Calculated properties

1. zincblende SiGe (F-43m, No. 216), Cr substitutional on Si, an ordered alloy, charge -1, spin 3/2, about C3v symmetry, nucleus: Cr with 4 Ge at 2.45 to 2.46 Å, part of the defect and with the most spin: HSE06 (remark: not checked against measurements; may be spin-contaminated) quadrupole coupling eQVzz/h of ⁵³Cr 33.4 MHz, field-gradient asymmetry η 0.00